Relaxed structures from a DFT study of interstitial H at the Σ9 (221)[1-10] symmetric tilt grain boundary in diamond-cubic Si

They can include metastable forms and reference structures, such as a clean host or a free molecule. Learned potentials proposed many of the starting structures, and made any amorphous part.

A periodic cell (HSi204, net moment 1 μB), relaxed in r2SCAN:
205
Lattice="11.549 0 0 0 11.549 0 0 0 31.0026" pbc="T T T"
Si 2.886 6.926 0.255
Si 6.735 6.931 0.264
Si 10.586 6.931 0.264
Si 0.961 5.617 0.681
Si 4.811 5.617 0.681
Si 8.66 5.619 0.683
Si 0.961 10.046 1.239
Si 4.811 10.046 1.239
Si 8.66 10.045 1.24
Si 2.886 8.782 1.635
Si 6.736 8.786 1.651
Si 10.585 8.786 1.651
Si 2.886 1.528 2.096
Si 6.737 1.527 2.095
Si 10.584 1.527 2.095
Si 0.961 0.323 2.697
Si 4.811 0.323 2.698
Si 8.661 0.321 2.698
Si 0.96 4.824 2.903
Si 4.812 4.824 2.903
Si 8.66 4.827 2.906
Si 2.886 3.534 3.332
Si 6.737 3.533 3.33
Si 10.584 3.533 3.33
Si 2.886 8.026 3.866
Si 6.736 8.037 3.892
Si 10.585 8.037 3.892
Si 0.96 6.731 4.304
Si 4.812 6.731 4.304
Si 8.661 6.734 4.311
Si 0.963 11.207 4.913
Si 4.81 11.207 4.913
Si 8.661 11.207 4.915
Si 2.886 9.913 5.265
Si 6.735 9.928 5.301
Si 10.587 9.928 5.301
Si 2.886 2.877 5.635
Si 6.736 2.875 5.632
Si 10.585 2.875 5.632
Si 0.962 1.622 6.194
Si 4.81 1.622 6.194
Si 8.661 1.62 6.193
Si 0.959 6.074 6.579
Si 4.813 6.074 6.579
Si 8.661 6.078 6.585
Si 2.886 4.782 7.023
Si 6.737 4.778 7.022
Si 10.584 4.778 7.022
Si 2.886 9.268 7.497
Si 6.734 9.291 7.543
Si 10.587 9.291 7.543
Si 0.959 8.004 7.938
Si 4.814 8.004 7.938
Si 8.661 8.014 7.941
Si 0.959 0.972 8.476
Si 4.814 0.972 8.476
Si 8.661 0.962 8.47
Si 2.886 11.202 8.819
Si 6.735 11.22 8.907
Si 10.587 11.22 8.907
Si 2.886 4.138 9.305
Si 6.745 4.115 9.299
Si 10.577 4.115 9.299
Si 0.967 2.88 9.864
Si 4.806 2.88 9.864
Si 8.661 2.858 9.86
Si 0.939 7.343 10.175
Si 4.835 7.343 10.175
Si 8.661 7.39 10.185
Si 2.887 6.103 10.581
Si 6.758 6.08 10.567
Si 10.564 6.08 10.567
Si 2.886 10.25 10.942
Si 6.735 10.591 11.186
Si 10.587 10.591 11.186
Si 0.912 9.21 11.588
Si 4.86 9.21 11.588
Si 8.661 9.286 11.605
H 2.886 0.012 11.906
Si 8.661 2.245 12.173
Si 0.911 2.321 12.192
Si 4.862 2.321 12.192
Si 10.587 0.95 12.602
Si 6.735 0.95 12.602
Si 2.886 5.467 12.805
Si 6.761 5.503 12.808
Si 10.561 5.503 12.808
Si 2.887 1.338 12.892
Si 0.932 4.313 13.415
Si 4.841 4.313 13.415
Si 8.661 4.264 13.413
Si 0.967 8.558 13.858
Si 4.806 8.558 13.858
Si 8.661 8.58 13.861
Si 2.887 7.293 14.264
Si 6.746 7.317 14.276
Si 10.577 7.317 14.276
Si 6.735 0.185 14.832
Si 10.587 0.185 14.832
Si 2.887 0.212 14.912
Si 0.962 10.423 15.242
Si 4.812 10.423 15.242
Si 8.661 10.428 15.249
Si 0.959 4.641 15.774
Si 4.814 4.641 15.774
Si 8.661 4.638 15.77
Si 2.886 5.951 16.19
Si 6.739 5.954 16.192
Si 10.583 5.954 16.192
Si 2.887 1.524 16.833
Si 6.735 1.526 16.758
Si 10.587 1.526 16.758
Si 0.957 2.79 17.173
Si 4.816 2.79 17.174
Si 8.661 2.785 17.163
Si 0.962 10.037 17.604
Si 4.811 10.037 17.604
Si 8.661 10.038 17.604
Si 2.886 11.225 18.246
Si 6.736 11.241 18.209
Si 10.586 11.241 18.209
Si 2.886 6.735 18.415
Si 6.738 6.734 18.418
Si 10.584 6.734 18.418
Si 0.961 8.027 18.84
Si 4.812 8.027 18.84
Si 8.661 8.029 18.842
Si 0.959 3.527 19.413
Si 4.814 3.527 19.413
Si 8.661 3.522 19.407
Si 2.886 4.828 19.823
Si 6.739 4.828 19.826
Si 10.583 4.828 19.826
Si 6.736 0.347 20.429
Si 10.586 0.347 20.429
Si 2.886 0.34 20.454
Si 0.961 1.629 20.817
Si 4.812 1.629 20.817
Si 8.661 1.628 20.814
Si 0.961 8.677 21.144
Si 4.811 8.677 21.144
Si 8.661 8.678 21.145
Si 2.886 9.923 21.721
Si 6.736 9.931 21.705
Si 10.586 9.931 21.705
Si 2.886 5.475 22.098
Si 6.738 5.475 22.1
Si 10.584 5.475 22.1
Si 0.961 6.771 22.534
Si 4.812 6.771 22.534
Si 8.661 6.774 22.536
Si 0.961 2.257 23.061
Si 4.812 2.257 23.061
Si 8.661 2.256 23.059
Si 2.886 3.54 23.457
Si 6.737 3.539 23.457
Si 10.584 3.539 23.457
Si 2.886 10.572 23.995
Si 6.736 10.575 23.985
Si 10.586 10.575 23.985
Si 0.961 0.324 24.422
Si 4.811 0.324 24.422
Si 8.661 0.324 24.42
Si 0.961 7.416 24.813
Si 4.811 7.416 24.813
Si 8.661 7.417 24.814
Si 2.886 8.667 25.38
Si 6.736 8.67 25.374
Si 10.586 8.67 25.374
Si 2.886 4.168 25.702
Si 6.737 4.168 25.702
Si 10.584 4.168 25.702
Si 0.96 5.449 26.086
Si 4.812 5.449 26.086
Si 8.661 5.45 26.088
Si 0.961 0.973 26.696
Si 4.811 0.973 26.696
Si 8.661 0.972 26.694
Si 2.886 2.276 27.111
Si 6.736 2.276 27.111
Si 10.585 2.276 27.111
Si 2.886 9.318 27.68
Si 6.735 9.32 27.676
Si 10.586 9.32 27.676
Si 0.961 10.613 28.099
Si 4.811 10.613 28.099
Si 8.661 10.612 28.098
Si 0.96 6.104 28.303
Si 4.812 6.104 28.303
Si 8.661 6.106 28.307
Si 2.886 7.305 28.906
Si 6.735 7.31 28.91
Si 10.586 7.31 28.91
Si 2.886 3.016 29.353
Si 6.737 3.016 29.353
Si 10.584 3.016 29.353
Si 0.96 4.275 29.759
Si 4.811 4.275 29.759
Si 8.66 4.277 29.762
Si 0.961 11.397 30.322
Si 4.812 11.397 30.322
Si 8.661 11.395 30.322
Si 2.886 1.16 30.741
Si 6.737 1.159 30.74
Si 10.585 1.159 30.74

A periodic cell (HSi204, net moment 1 μB), relaxed in r2SCAN:
205
Lattice="11.549 0 0 0 11.549 0 0 0 31.0026" pbc="T T T"
Si 2.885 6.942 0.255
Si 6.736 6.941 0.258
Si 10.588 6.942 0.255
Si 0.962 5.625 0.667
Si 4.809 5.631 0.674
Si 8.663 5.631 0.674
Si 0.962 10.057 1.239
Si 4.812 10.056 1.236
Si 8.66 10.056 1.236
Si 2.887 8.797 1.643
Si 6.736 8.796 1.647
Si 10.585 8.797 1.643
Si 2.888 1.539 2.091
Si 6.736 1.542 2.086
Si 10.585 1.539 2.091
Si 0.962 0.336 2.695
Si 4.813 0.335 2.691
Si 8.659 0.335 2.691
Si 0.962 4.837 2.884
Si 4.809 4.846 2.894
Si 8.664 4.846 2.894
Si 2.887 3.55 3.321
Si 6.736 3.558 3.308
Si 10.585 3.55 3.321
Si 2.887 8.053 3.883
Si 6.736 8.053 3.889
Si 10.586 8.053 3.883
Si 0.962 6.744 4.278
Si 4.811 6.75 4.304
Si 8.662 6.75 4.304
Si 0.962 11.226 4.914
Si 4.814 11.227 4.908
Si 8.659 11.227 4.908
Si 2.889 9.944 5.294
Si 6.737 9.943 5.3
Si 10.584 9.944 5.294
Si 2.889 2.897 5.623
Si 6.737 2.911 5.603
Si 10.585 2.897 5.623
Si 0.962 1.647 6.185
Si 4.824 1.653 6.167
Si 8.65 1.653 6.167
Si 0.962 6.083 6.54
Si 4.812 6.098 6.579
Si 8.662 6.098 6.579
Si 2.887 4.799 7.015
Si 6.737 4.8 7.014
Si 10.586 4.799 7.015
Si 2.889 9.312 7.538
Si 6.737 9.312 7.546
Si 10.585 9.312 7.538
Si 0.963 8.014 7.888
Si 4.812 8.029 7.941
Si 8.662 8.029 7.941
Si 4.83 1.01 8.44
Si 8.645 1.009 8.44
Si 0.963 0.997 8.463
Si 6.737 11.245 8.906
Si 2.909 11.267 8.868
Si 10.566 11.267 8.868
Si 2.887 4.153 9.301
Si 6.737 4.15 9.296
Si 10.587 4.153 9.301
Si 0.963 2.897 9.859
Si 4.813 2.895 9.855
Si 8.661 2.895 9.855
Si 0.963 7.364 10.112
Si 4.814 7.395 10.188
Si 8.66 7.395 10.188
Si 2.891 6.116 10.587
Si 6.737 6.111 10.579
Si 10.583 6.116 10.587
Si 2.937 10.634 11.13
Si 10.536 10.635 11.13
Si 0.962 9.421 11.185
Si 6.737 10.585 11.187
Si 4.811 9.277 11.606
Si 8.663 9.277 11.606
Si 0.963 2.236 12.164
Si 4.812 2.235 12.161
Si 8.664 2.235 12.161
Si 2.886 0.943 12.597
Si 6.738 0.942 12.597
Si 10.589 0.943 12.597
H 0.964 8.885 12.747
Si 6.737 5.444 12.799
Si 2.877 5.451 12.81
Si 10.598 5.452 12.81
Si 0.963 4.236 13.414
Si 4.81 4.239 13.404
Si 8.665 4.24 13.404
Si 4.814 8.532 13.855
Si 8.662 8.532 13.855
Si 2.94 7.221 14.337
Si 10.536 7.221 14.337
Si 6.738 7.265 14.261
Si 0.964 8.392 14.291
Si 2.896 0.141 14.822
Si 6.738 0.145 14.823
Si 10.579 0.141 14.822
Si 0.963 10.423 15.328
Si 4.816 10.379 15.251
Si 8.659 10.379 15.251
Si 0.963 4.594 15.776
Si 4.835 4.567 15.773
Si 8.64 4.567 15.772
Si 2.919 5.859 16.225
Si 6.738 5.911 16.186
Si 10.557 5.859 16.224
Si 2.892 1.484 16.754
Si 6.738 1.459 16.765
Si 10.583 1.484 16.754
Si 0.963 2.738 17.163
Si 4.825 2.726 17.17
Si 8.65 2.726 17.17
Si 4.81 9.996 17.608
Si 8.665 9.996 17.607
Si 0.963 10.04 17.661
Si 2.903 11.221 18.229
Si 6.737 11.188 18.218
Si 10.571 11.221 18.229
Si 2.89 6.695 18.425
Si 6.738 6.698 18.411
Si 10.585 6.695 18.425
Si 0.963 7.995 18.834
Si 4.813 7.99 18.842
Si 8.662 7.99 18.842
Si 0.963 3.489 19.404
Si 4.814 3.491 19.405
Si 8.661 3.491 19.405
Si 2.887 4.791 19.828
Si 6.737 4.795 19.82
Si 10.588 4.791 19.828
Si 2.896 0.33 20.443
Si 6.737 0.32 20.431
Si 10.579 0.33 20.443
Si 0.963 1.603 20.818
Si 4.819 1.608 20.823
Si 8.656 1.609 20.823
Si 0.963 8.651 21.139
Si 4.813 8.653 21.142
Si 8.661 8.653 21.142
Si 2.888 9.906 21.704
Si 6.737 9.906 21.707
Si 10.586 9.906 21.704
Si 2.887 5.451 22.098
Si 6.737 5.454 22.093
Si 10.587 5.451 22.098
Si 0.962 6.75 22.531
Si 4.812 6.75 22.531
Si 8.662 6.75 22.531
Si 0.962 2.241 23.06
Si 4.816 2.243 23.064
Si 8.658 2.244 23.064
Si 2.888 3.522 23.459
Si 6.737 3.528 23.461
Si 10.586 3.522 23.459
Si 2.887 10.561 23.981
Si 6.737 10.561 23.984
Si 10.586 10.561 23.981
Si 0.962 0.31 24.419
Si 4.812 0.31 24.42
Si 8.661 0.31 24.42
Si 0.962 7.405 24.807
Si 4.812 7.405 24.809
Si 8.662 7.405 24.809
Si 2.887 8.659 25.37
Si 6.737 8.658 25.372
Si 10.586 8.659 25.37
Si 2.887 4.16 25.7
Si 6.737 4.163 25.702
Si 10.586 4.16 25.7
Si 0.962 5.442 26.082
Si 4.811 5.442 26.086
Si 8.662 5.442 26.086
Si 0.962 0.968 26.692
Si 4.812 0.968 26.692
Si 8.661 0.968 26.692
Si 2.887 2.27 27.109
Si 6.737 2.272 27.109
Si 10.586 2.27 27.109
Si 2.886 9.318 27.67
Si 6.736 9.318 27.671
Si 10.586 9.318 27.67
Si 0.962 10.611 28.096
Si 4.811 10.61 28.095
Si 8.661 10.61 28.095
Si 0.962 6.106 28.296
Si 4.811 6.106 28.301
Si 8.662 6.106 28.301
Si 2.886 7.311 28.902
Si 6.736 7.31 28.905
Si 10.587 7.311 28.902
Si 2.887 3.019 29.348
Si 6.736 3.02 29.348
Si 10.585 3.019 29.348
Si 0.962 4.279 29.75
Si 4.811 4.28 29.758
Si 8.662 4.28 29.758
Si 0.962 11.401 30.318
Si 4.811 11.401 30.316
Si 8.661 11.401 30.316
Si 2.886 1.164 30.737
Si 6.736 1.165 30.734
Si 10.586 1.164 30.737

A periodic cell (HSi204, net moment 1 μB), relaxed in r2SCAN:
205
Lattice="11.549 0 0 0 11.549 0 0 0 31.0026" pbc="T T T"
Si 2.885 6.907 0.245
Si 6.736 6.908 0.245
Si 10.584 6.908 0.245
Si 0.96 5.595 0.663
Si 4.811 5.595 0.663
Si 8.66 5.594 0.664
Si 0.96 10.021 1.222
Si 4.81 10.021 1.222
Si 8.659 10.023 1.223
Si 2.885 8.763 1.633
Si 6.735 8.763 1.633
Si 10.584 8.763 1.633
Si 2.885 1.5 2.072
Si 6.735 1.503 2.078
Si 10.585 1.503 2.078
Si 0.96 0.298 2.681
Si 4.81 0.298 2.681
Si 8.66 0.298 2.683
Si 0.96 4.804 2.886
Si 4.81 4.804 2.886
Si 8.66 4.804 2.887
Si 2.885 3.508 3.301
Si 6.735 3.511 3.313
Si 10.584 3.511 3.313
Si 2.885 8.016 3.874
Si 6.735 8.015 3.874
Si 10.584 8.015 3.874
Si 0.96 6.713 4.29
Si 4.81 6.713 4.29
Si 8.66 6.712 4.291
Si 0.96 11.184 4.899
Si 4.81 11.184 4.899
Si 8.659 11.185 4.901
Si 2.885 9.903 5.288
Si 6.735 9.903 5.288
Si 10.584 9.903 5.288
Si 2.885 2.846 5.596
Si 6.735 2.854 5.615
Si 10.584 2.854 5.615
Si 0.96 1.599 6.174
Si 4.81 1.599 6.174
Si 8.66 1.599 6.178
Si 0.961 6.057 6.562
Si 4.81 6.057 6.562
Si 8.66 6.057 6.565
Si 2.885 4.75 6.972
Si 6.734 4.761 7
Si 10.585 4.761 7
Si 2.885 9.27 7.534
Si 6.734 9.269 7.533
Si 10.585 9.269 7.533
Si 0.962 7.985 7.932
Si 4.809 7.985 7.932
Si 8.66 7.987 7.929
Si 0.959 0.946 8.454
Si 4.812 0.946 8.454
Si 8.66 0.947 8.458
Si 2.885 11.201 8.896
Si 6.734 11.198 8.899
Si 10.585 11.198 8.899
Si 2.885 4.086 9.239
Si 6.734 4.109 9.278
Si 10.585 4.109 9.278
Si 0.958 2.852 9.839
Si 4.812 2.852 9.839
Si 8.66 2.859 9.837
Si 0.96 7.351 10.18
Si 4.811 7.351 10.18
Si 8.66 7.354 10.175
Si 2.886 6.05 10.493
Si 6.737 6.071 10.559
Si 10.583 6.071 10.559
Si 6.734 10.54 11.174
Si 10.586 10.54 11.174
Si 2.886 10.555 11.173
Si 0.972 9.24 11.595
Si 4.8 9.24 11.595
Si 8.66 9.241 11.588
Si 0.949 2.187 12.14
Si 4.822 2.187 12.14
Si 8.66 2.213 12.136
Si 2.886 0.915 12.58
Si 6.749 0.907 12.569
Si 10.572 0.907 12.569
Si 2.885 5.183 12.622
Si 6.739 5.433 12.782
Si 10.58 5.433 12.782
Si 0.926 4.183 13.388
Si 4.845 4.183 13.388
Si 8.66 4.219 13.39
H 2.885 6.517 13.423
Si 8.66 8.523 13.837
Si 0.928 8.568 13.86
Si 4.844 8.568 13.86
Si 6.737 7.259 14.247
Si 10.584 7.259 14.247
Si 2.886 7.681 14.721
Si 2.886 0.141 14.806
Si 6.759 0.178 14.81
Si 10.562 0.177 14.81
Si 0.932 10.421 15.23
Si 4.84 10.421 15.23
Si 8.66 10.386 15.226
Si 0.96 4.608 15.739
Si 4.812 4.608 15.739
Si 8.66 4.602 15.749
Si 2.886 5.895 16.214
Si 6.738 5.916 16.169
Si 10.583 5.916 16.169
Si 2.886 1.491 16.727
Si 6.745 1.506 16.741
Si 10.576 1.506 16.74
Si 0.964 2.756 17.139
Si 4.808 2.756 17.139
Si 8.66 2.767 17.161
Si 0.96 10.006 17.574
Si 4.811 10.006 17.574
Si 8.66 10.011 17.583
Si 2.886 11.208 18.18
Si 6.735 11.213 18.187
Si 10.585 11.213 18.187
Si 2.886 6.684 18.428
Si 6.735 6.703 18.396
Si 10.585 6.703 18.396
Si 0.963 7.996 18.814
Si 4.809 7.996 18.814
Si 8.66 7.999 18.816
Si 0.961 3.492 19.386
Si 4.811 3.491 19.386
Si 8.66 3.501 19.398
Si 2.886 4.784 19.828
Si 6.733 4.798 19.806
Si 10.588 4.798 19.806
Si 2.886 0.317 20.4
Si 6.738 0.319 20.406
Si 10.583 0.319 20.406
Si 0.96 1.597 20.791
Si 4.811 1.597 20.791
Si 8.66 1.601 20.798
Si 0.961 8.647 21.118
Si 4.811 8.647 21.118
Si 8.66 8.647 21.12
Si 2.885 9.902 21.679
Si 6.736 9.901 21.681
Si 10.585 9.901 21.681
Si 2.885 5.442 22.093
Si 6.733 5.447 22.079
Si 10.587 5.447 22.079
Si 0.961 6.745 22.514
Si 4.81 6.745 22.514
Si 8.66 6.743 22.511
Si 0.961 2.228 23.037
Si 4.81 2.228 23.037
Si 8.66 2.23 23.042
Si 2.885 3.508 23.445
Si 6.734 3.512 23.437
Si 10.586 3.512 23.437
Si 2.885 10.548 23.961
Si 6.735 10.547 23.962
Si 10.585 10.547 23.962
Si 0.96 0.296 24.398
Si 4.811 0.296 24.398
Si 8.66 0.296 24.4
Si 0.961 7.39 24.793
Si 4.81 7.39 24.793
Si 8.66 7.389 24.791
Si 2.885 8.644 25.353
Si 6.736 8.643 25.352
Si 10.584 8.643 25.352
Si 2.885 4.14 25.688
Si 6.734 4.141 25.682
Si 10.585 4.141 25.682
Si 0.961 5.424 26.068
Si 4.81 5.424 26.068
Si 8.66 5.423 26.067
Si 0.96 0.946 26.674
Si 4.81 0.946 26.674
Si 8.66 0.946 26.675
Si 2.885 2.248 27.095
Si 6.735 2.249 27.092
Si 10.585 2.249 27.092
Si 2.885 9.294 27.655
Si 6.736 9.293 27.655
Si 10.584 9.293 27.655
Si 0.96 10.586 28.078
Si 4.811 10.586 28.078
Si 8.66 10.587 28.08
Si 0.961 6.08 28.287
Si 4.81 6.08 28.287
Si 8.66 6.079 28.286
Si 2.885 7.285 28.891
Si 6.735 7.284 28.89
Si 10.584 7.284 28.89
Si 2.885 2.99 29.336
Si 6.735 2.99 29.334
Si 10.585 2.99 29.334
Si 0.96 4.251 29.742
Si 4.81 4.251 29.742
Si 8.659 4.25 29.742
Si 0.959 11.369 30.302
Si 4.811 11.369 30.302
Si 8.66 11.371 30.304
Si 2.885 1.13 30.72
Si 6.735 1.134 30.723
Si 10.585 1.134 30.723

A periodic cell (HSi204, net moment 1 μB), relaxed in r2SCAN:
205
Lattice="11.549 0 0 0 11.549 0 0 0 31.0026" pbc="T T T"
Si 2.883 6.922 0.265
Si 6.733 6.922 0.265
Si 10.582 6.92 0.264
Si 0.958 5.609 0.684
Si 4.808 5.61 0.683
Si 8.657 5.609 0.683
Si 0.957 10.037 1.242
Si 4.807 10.038 1.243
Si 8.657 10.038 1.242
Si 10.582 8.777 1.65
Si 2.882 8.778 1.652
Si 6.732 8.778 1.652
Si 2.883 1.52 2.096
Si 6.732 1.52 2.097
Si 10.582 1.52 2.097
Si 0.958 0.315 2.699
Si 4.807 0.315 2.701
Si 8.656 0.315 2.7
Si 0.958 4.821 2.907
Si 4.807 4.822 2.907
Si 8.656 4.821 2.907
Si 2.883 3.529 3.331
Si 6.731 3.529 3.332
Si 10.581 3.529 3.332
Si 2.882 8.034 3.893
Si 6.732 8.034 3.893
Si 10.581 8.031 3.889
Si 0.958 6.73 4.311
Si 4.808 6.732 4.309
Si 8.656 6.73 4.31
Si 0.957 11.203 4.916
Si 4.807 11.204 4.92
Si 8.656 11.204 4.918
Si 2.882 9.922 5.307
Si 6.731 9.923 5.307
Si 10.581 9.921 5.298
Si 2.883 2.874 5.632
Si 6.731 2.875 5.634
Si 10.581 2.874 5.634
Si 0.958 1.619 6.19
Si 4.806 1.62 6.196
Si 8.655 1.62 6.193
Si 0.958 6.077 6.585
Si 4.807 6.08 6.582
Si 8.655 6.077 6.585
Si 2.885 4.782 7.018
Si 6.729 4.781 7.021
Si 10.581 4.78 7.021
Si 10.582 9.286 7.54
Si 2.882 9.29 7.552
Si 6.731 9.29 7.552
Si 0.958 8.006 7.949
Si 8.656 8.006 7.949
Si 4.807 8.007 7.951
Si 0.959 0.97 8.467
Si 4.805 0.97 8.476
Si 8.655 0.97 8.472
Si 2.881 11.22 8.914
Si 6.73 11.222 8.914
Si 10.582 11.219 8.892
Si 2.886 4.133 9.294
Si 6.726 4.13 9.3
Si 10.584 4.13 9.299
Si 0.965 2.879 9.848
Si 4.804 2.874 9.866
Si 8.653 2.881 9.852
Si 0.958 7.373 10.196
Si 4.806 7.374 10.198
Si 8.654 7.368 10.193
Si 2.882 6.09 10.583
Si 6.73 6.09 10.584
Si 10.582 6.091 10.582
Si 10.572 10.546 11.155
Si 2.882 10.572 11.191
Si 6.729 10.568 11.189
Si 0.958 9.265 11.605
Si 4.805 9.265 11.609
Si 8.651 9.259 11.6
Si 0.942 2.217 12.14
Si 4.796 2.223 12.172
Si 8.638 2.226 12.151
Si 10.555 0.918 12.511
Si 2.867 0.927 12.601
Si 6.722 0.93 12.591
Si 2.881 5.428 12.803
Si 6.742 5.444 12.808
Si 10.583 5.433 12.803
Si 0.953 4.214 13.403
Si 4.813 4.236 13.407
Si 8.66 4.225 13.406
Si 0.96 8.515 13.848
Si 4.815 8.524 13.853
Si 8.682 8.558 13.856
Si 2.886 7.258 14.26
Si 6.75 7.281 14.267
Si 10.584 7.261 14.26
H 0.354 1.485 14.69
Si 2.91 0.134 14.829
Si 6.766 0.156 14.82
Si 10.813 0.339 14.802
Si 4.843 10.383 15.241
Si 8.71 10.433 15.237
Si 1.004 10.351 15.254
Si 0.952 4.589 15.767
Si 4.807 4.606 15.766
Si 8.66 4.602 15.767
Si 2.877 5.91 16.185
Si 6.736 5.919 16.184
Si 10.585 5.915 16.185
Si 2.863 1.486 16.752
Si 6.715 1.494 16.751
Si 10.546 1.494 16.863
Si 0.941 2.752 17.186
Si 4.789 2.751 17.158
Si 8.625 2.763 17.18
Si 0.965 9.997 17.611
Si 4.813 10.004 17.597
Si 8.662 10.009 17.586
Si 2.888 11.209 18.209
Si 6.736 11.212 18.201
Si 10.583 11.181 18.242
Si 2.886 6.701 18.411
Si 6.736 6.703 18.411
Si 10.585 6.702 18.411
Si 0.962 7.991 18.846
Si 4.811 7.997 18.835
Si 8.661 7.998 18.831
Si 0.965 3.502 19.418
Si 4.807 3.494 19.402
Si 8.652 3.502 19.42
Si 2.889 4.802 19.828
Si 6.728 4.802 19.826
Si 10.584 4.8 19.825
Si 2.887 0.319 20.427
Si 6.737 0.32 20.422
Si 10.588 0.317 20.449
Si 0.965 1.603 20.818
Si 4.812 1.602 20.811
Si 8.66 1.601 20.816
Si 0.961 8.649 21.147
Si 4.81 8.65 21.139
Si 8.66 8.653 21.137
Si 2.886 9.905 21.705
Si 6.735 9.905 21.701
Si 10.585 9.899 21.717
Si 2.887 5.452 22.101
Si 6.731 5.453 22.1
Si 10.582 5.452 22.098
Si 0.96 6.746 22.537
Si 8.657 6.749 22.531
Si 4.809 6.752 22.537
Si 0.961 2.234 23.062
Si 4.81 2.234 23.057
Si 8.659 2.234 23.061
Si 2.886 3.518 23.458
Si 6.734 3.518 23.457
Si 10.584 3.518 23.457
Si 2.885 10.554 23.984
Si 6.734 10.554 23.982
Si 10.584 10.552 23.992
Si 0.96 0.303 24.423
Si 4.81 0.303 24.42
Si 8.658 0.302 24.422
Si 0.959 7.396 24.816
Si 4.809 7.399 24.815
Si 8.658 7.397 24.811
Si 10.583 8.648 25.379
Si 2.884 8.651 25.376
Si 6.734 8.652 25.374
Si 2.885 4.149 25.702
Si 6.733 4.15 25.702
Si 10.583 4.15 25.701
Si 0.96 5.43 26.089
Si 4.809 5.432 26.089
Si 8.658 5.432 26.087
Si 0.959 0.956 26.697
Si 4.809 0.956 26.695
Si 8.658 0.956 26.696
Si 2.884 2.259 27.113
Si 6.733 2.259 27.113
Si 10.583 2.259 27.112
Si 2.883 9.305 27.677
Si 6.733 9.305 27.676
Si 10.582 9.304 27.679
Si 0.958 10.598 28.101
Si 4.808 10.598 28.1
Si 8.658 10.598 28.101
Si 0.959 6.09 28.307
Si 4.808 6.091 28.307
Si 8.658 6.091 28.305
Si 2.883 7.296 28.911
Si 6.733 7.296 28.91
Si 10.583 7.294 28.911
Si 2.883 3.003 29.354
Si 6.732 3.004 29.354
Si 10.582 3.004 29.354
Si 0.958 4.263 29.763
Si 4.808 4.264 29.763
Si 8.657 4.263 29.762
Si 0.958 11.385 30.323
Si 4.808 11.384 30.323
Si 8.657 11.385 30.323
Si 2.883 1.148 30.742
Si 6.732 1.148 30.742
Si 10.582 1.149 30.742
